First-principles data

Pt2SeSO8 (Amm2) / SevenNet-0 (machine-learned potential) (remark: doubtful: it relaxed to a cell whose proportions differ from the given one's by over 8%) / mixing energy relative to PtSeO$_{4}$ and PtSO$_{4}$ in the Cmcm structure -1.688 meV per atom